When SiO2 (space group Ibam) is calculated with HSE06, the unit-cell parameter a is 5.015 Å, the lattice parameter b is 10.91 Å and the cell length c is 8.953 Å.
When a neutral lanthanum vacancy (site 2 of 5) in MgLa₁₄Bi (space group No. 123) (32 atoms per supercell, pure elements as reference) is calculated with MACE-MPA-0 (machine-learned potential), the defect formation energy is 1.53 eV.
When Ti₃Au₄Al (space group No. 139) is calculated with PBEsol, the bulk modulus is 154 GPa.
We ran rev-vdW-DF2 on Al₂SnI₄Br₂ (space group No. 1) and found that its E_f is -0.94 eV per atom.